Calculated properties

Sc6Te3SeS2 in C2/m, No. 12, (010)-oriented surface, 11.6 Å thick / HSE06 / work function: 3.00 eV